r2SCAN+U gives the tetragonal Rb3Mn2F7(001) surface (I4/mmm, #139) an E_vac − E_VBM of 4.0 eV.
r2SCAN gives cubic Rb2NaInF6 (Fm-3m, #225) a bulk modulus B of 45 GPa.
r2SCAN gives the tetragonal InSn3Te4(210) surface (P4/mmm, #123) a specific surface energy of 0.2 J m⁻².
PBEsol gives the tetragonal Li4RuH5(101) surface (I4/m, #87) a vacuum work function of 2.8 eV.